Simulation summary

compound, symmetry, theory, result
Sn3SiO, Cmcm, r²SCAN, mass density 6.477 g/cm³; mean NN distance 2.545 angstrom; lattice parameter a 3.874 angstrom; unit-cell parameter b 11.77 angstrom; cell parameter along the c axis 9.003 angstrom; average nearest-neighbor distance at the 2-coordinate Sn site 2.547 angstrom
Li2AlGaSe2Te2, P1, PET-OMAD-S (machine-learned potential), bulk modulus B_0 31 GPa